DFT results

Within r²SCAN, C trapped at a vacancy of Hf in HfB2 [P6/mmm] (C next to 3 B, host B displaced off the lattice sites) is found to have a shortest C-B interatomic distance of 1.71 Å, a C–vacancy distance (vacancy on the nearest ideal B site) of 0.01 Å and a C displacement from the center of the nearest Hf vacancy of 2.5 Å.